Calculated properties

Ga2Pt4Ni3 in C2/m, No. 12
functional: r2SCAN meta-GGA
Curie point temperature: 111 K